First-principles data

aluminium oxide (Al2O3) (Pbcn), As on the Al site (As(Al)), on 1 of 16 sublattice sites by r2SCAN+rVV10 (remark: doubtful: it includes the strain energy of another functional's geometry) => substitution energy 7.16 eV
FePdNi4 (C2/m), (100) surface, 15.1 Å film by HSE06 => work function 4.19 eV
PtSn2 (P21/c), (010) surface, 13.1 Å film by PBEsol => work function 4.26 eV
HfTiSnS6 (Cm), neutral S vacancy (next to 1 Sn and 2 Ti), 27-atom cell, from the pure elements by HSE06+D3(BJ) (remark: doubtful: it includes the strain energy of another functional's geometry) => formation energy 2.36 eV
PbCo2Ir2GeO12 (P31m) by MACE-MPA-0 (machine-learned potential) => bulk modulus 86 GPa
ZrSe5 (Cmcm) by r2SCAN+D3(BJ) => formation energy -0.79 eV/atom
scheelite-type strontium molybdate(VI) (I4_1/a), Ta on the Mo site (Ta(Mo)), on 1 of 4 sublattice sites by WC => net spin moment of the cell 1 μB, largest spin moment on one atom 0.171 μB
Pt4HfSe10 (P-3m1), neutral Hf on the Pt site (Hf(Pt)) (site 1 of 2), pure-element reservoirs, 45-atom supercell by r2SCAN+D3(BJ) => formation energy -2.46 eV